Simulation summary

We ran PBEsol on monoclinic Hg<sub>2</sub>MoWO<sub>8</sub> (space group No. 5) and found that its relative permittivity ε<sub>r</sub> (electronic contribution, averaged over directions) is 5.361 and its directionally averaged long-wavelength refractive index is 2.315. When orthorhombic BeHgS<sub>2</sub> (space group No. 26) is calculated with r2SCAN, the relative permittivity ε<sub>r</sub> (electronic contribution, averaged over directions) is 6.630 and the directionally averaged long-wavelength refractive index is 2.575. We ran EV93 on trigonal MgZn<sub>5</sub>Te<sub>6</sub> (space group No. 156) and found that its relative permittivity ε<sub>r</sub> (electronic contribution, averaged over directions) is 7.318 and its directionally averaged long-wavelength refractive index is 2.705. When tetragonal KLiMg<sub>2</sub>As<sub>2</sub> (space group No. 99) is calculated with PBEsol (remark: doubtful), the relative permittivity ε<sub>r</sub> (electronic contribution, averaged over directions) is 7.685 and the directionally averaged long-wavelength refractive index is 2.772. When CuBiW2O8 (space group P1) (-0.5% biaxial strain in the (001) plane) is calculated with PBEsol (remark: doubtful), the relative permittivity ε<sub>r</sub> (electronic contribution, averaged over directions) is 6.703 and the directionally averaged long-wavelength refractive index is 2.589. We ran PBEsol on orthorhombic Mg<sub>2</sub>GaAsN<sub>4</sub> (space group No. 31) and found that its relative permittivity ε<sub>r</sub> (electronic contribution, averaged over directions) is 5.117 and its directionally averaged long-wavelength refractive index is 2.262. When tetragonal Be<sub>2</sub>CuInTe<sub>4</sub> (space group No. 121) is calculated with GAM, the relative permittivity ε<sub>r</sub> (electronic contribution, averaged over directions) is 9.312 and the directionally averaged long-wavelength refractive index is 3.052. We ran r2SCAN+D3(BJ)-ATM on monoclinic Mg<sub>2</sub>SnGe<sub>2</sub>O<sub>8</sub> (space group No. 12) and found that its relative permittivity ε<sub>r</sub> (electronic contribution, averaged over directions) is 3.374 and its directionally averaged long-wavelength refractive index is 1.837. We ran BLYP on tetragonal Li<sub>2</sub>RbPS<sub>4</sub> (space group No. 121) and found that its relative permittivity ε<sub>r</sub> (electronic contribution, averaged over directions) is 3.915, its directionally averaged long-wavelength refractive index is 1.979 and its extraordinary minus ordinary refractive index is 0.012. We ran r2SCAN on RbAgPtF6 (space group P312) and found that its relative permittivity ε<sub>r</sub> (electronic contribution, averaged over directions) is 2.281, its directionally averaged long-wavelength refractive index is 1.510 and its extraordinary minus ordinary refractive index is -0.126. When monoclinic Ag<sub>2</sub>AcScSe<sub>4</sub> (space group No. 10) is calculated with r2SCAN, the relative permittivity ε<sub>r</sub> (electronic contribution, averaged over directions) is 8.453 and the directionally averaged long-wavelength refractive index is 2.907. When triclinic CsK<sub>3</sub>H<sub>4</sub>O<sub>4</sub> (space group No. 1) is calculated with PBEsol (remark: doubtful: it relaxed to a cell whose proportions differ from the given one's by over 8%), the relative permittivity ε<sub>r</sub> (electronic contribution, averaged over directions) is 2.717 and the directionally averaged long-wavelength refractive index is 1.648. When tetragonal SrAu<sub>2</sub>O<sub>2</sub> (space group No. 141) is calculated with r2SCAN, the relative permittivity ε<sub>r</sub> (electronic contribution, averaged over directions) is 6.145 and the directionally averaged long-wavelength refractive index is 2.479. We ran r2SCAN+D3(BJ) on monoclinic Sr<sub>2</sub>BaCaMg<sub>2</sub>P<sub>2</sub>As<sub>2</sub> (space group No. 8) and found that its relative permittivity ε<sub>r</sub> (electronic contribution, averaged over directions) is 7.450 and its directionally averaged long-wavelength refractive index is 2.729. When cubic Na<sub>3</sub>AgCl<sub>3</sub>Br (space group No. 221) is calculated with AM05, the relative permittivity ε<sub>r</sub> (electronic contribution, averaged over directions) is 3.231, the directionally averaged long-wavelength refractive index is 1.797 and the extraordinary minus ordinary refractive index is 0.000. We ran r2SCAN on monoclinic KHI<sub>2</sub> (space group No. 15) and found that its relative permittivity ε<sub>r</sub> (electronic contribution, averaged over directions) is 2.985 and its directionally averaged long-wavelength refractive index is 1.728. When Au2AsPSe8 (space group C2) is calculated with PBEsol (remark: doubtful), the relative permittivity ε<sub>r</sub> (electronic contribution, averaged over directions) is 14.41 and the directionally averaged long-wavelength refractive index is 3.796. When monoclinic BeCd<sub>3</sub>S<sub>2</sub>Te<sub>2</sub> (space group No. 8) is calculated with PBEsol (remark: doubtful), the relative permittivity ε<sub>r</sub> (electronic contribution, averaged over directions) is 7.833 and the directionally averaged long-wavelength refractive index is 2.799. When rhombohedral Ba<sub>2</sub>NCl (space group No. 166) is calculated with LDA (remark: doubtful), the relative permittivity ε<sub>r</sub> (electronic contribution, averaged over directions) is 5.422 and the directionally averaged long-wavelength refractive index is 2.329. When CsZnAs (space group C2/m) (at 4 GPa) is calculated with PBEsol (remark: doubtful), the relative permittivity ε<sub>r</sub> (electronic contribution, averaged over directions) is 8.523 and the directionally averaged long-wavelength refractive index is 2.920. We ran PBEsol on monoclinic Sr<sub>2</sub>YAgS<sub>4</sub> (space group No. 10) (remark: doubtful) and found that its relative permittivity ε<sub>r</sub> (electronic contribution, averaged over directions) is 6.377 and its directionally averaged long-wavelength refractive index is 2.525. When tetragonal MgAlNS (space group No. 123) is calculated with r2SCAN (remark: doubtful), the relative permittivity ε<sub>r</sub> (electronic contribution, averaged over directions) is 7.250 and the directionally averaged long-wavelength refractive index is 2.692. We ran r2SCAN on orthorhombic CsLu<sub>2</sub>F<sub>7</sub> (space group No. 65) and found that its relative permittivity ε<sub>r</sub> (electronic contribution, averaged over directions) is 2.252 and its directionally averaged long-wavelength refractive index is 1.501. We ran PBEsol on cubic BaSrAuSb (space group No. 216) (remark: doubtful) and found that its relative permittivity ε<sub>r</sub> (electronic contribution, averaged over directions) is 23.12 and its directionally averaged long-wavelength refractive index is 4.808. When tetragonal Rb<sub>2</sub>ZnCl<sub>2</sub>Br<sub>2</sub> (space group No. 139) is calculated with LDA+U, the relative permittivity ε<sub>r</sub> (electronic contribution, averaged over directions) is 3.216, the directionally averaged long-wavelength refractive index is 1.794 and the extraordinary minus ordinary refractive index is -0.006. When monoclinic InNbS<sub>4</sub> (space group No. 13) is calculated with r2SCAN+D3(BJ)-ATM (remark: doubtful), the relative permittivity ε<sub>r</sub> (electronic contribution, averaged over directions) is 14.13 and the directionally averaged long-wavelength refractive index is 3.759. We ran r2SCAN on monoclinic Sn<sub>2</sub>PbS<sub>2</sub>I<sub>2</sub> (space group No. 12) and found that its relative permittivity ε<sub>r</sub> (electronic contribution, averaged over directions) is 7.407 and its directionally averaged long-wavelength refractive index is 2.722. We ran r2SCAN on triclinic Be<sub>3</sub>ZnCd<sub>2</sub>S<sub>4</sub>Se<sub>2</sub> (space group No. 1) and found that its relative permittivity ε<sub>r</sub> (electronic contribution, averaged over directions) is 5.640 and its directionally averaged long-wavelength refractive index is 2.375. When Cu2GaAlS4 (space group I-4) is calculated with PBEsol (remark: doubtful), the relative permittivity ε<sub>r</sub> (electronic contribution, averaged over directions) is 7.762, the average lattice thermal conductivity at room temperature is 10.55 W/m·K, the κ<sub>L</sub> perpendicular to c at room temperature is 10.36 W/m·K, the c-axis phonon thermal conductivity κ<sub>ph</sub> at room temperature is 10.92 W/m·K, the average lattice thermal conductivity of the isotopically pure crystal at room temperature is 10.61 W/m·K and the directionally averaged long-wavelength refractive index is 2.786. We ran EV93 on thortveitite-type Sc<sub>2</sub>Si<sub>2</sub>O<sub>7</sub> and found that its relative permittivity ε<sub>r</sub> (electronic contribution, averaged over directions) is 3.448 and its directionally averaged long-wavelength refractive index is 1.857. In experiments on Sc2Si2O7 (C2/m), the refractive index is 1.809 (thortveitite, single crystal, at 589 nm, greatest principal value). When BeZn2CdSeTe3 (space group Pm) (at 8 GPa) is calculated with HLE16, the relative permittivity ε<sub>r</sub> (electronic contribution, averaged over directions) is 6.115 and the directionally averaged long-wavelength refractive index is 2.473. When cubic K<sub>2</sub>YO<sub>6</sub>Cl (space group No. 225) is calculated with PBEsol (remark: doubtful), the relative permittivity ε<sub>r</sub> (electronic contribution, averaged over directions) is 4.247 and the directionally averaged long-wavelength refractive index is 2.061.